First-principles data

Task: estimate the SevenNet-0 (machine-learned potential) result for a (10-10)-oriented surface of GaO$_3$V [P6$_3$/mmc, no. 194] (10.9 Å film).
Answer: E$_{surf}$ 1.03 J/m^2

Q: What does rVV10 give for a freestanding sheet of BrGaS [Pmn2$_1$, no. 31] (3 layers)?
A: The ionisation energy is 6.60 eV.

Q: What does HSE06 give for lead replacing gallium in Ga$_2$Ir$_2$La [I4/mmm, no. 139] (1 in 10)?
A: The mean density of states in a window of roughly ±0.4 eV centred on E$_F$ is 0.361 states/eV per atom.

Q: What does r²SCAN+D3(BJ) give for a neutral Li interstitial in As2SSe2 [P-1] (50-atom cell, from the pure elements) (remark: doubtful: it includes the strain energy of another functional's geometry)?
A: The E$_f$ is -1.39 eV.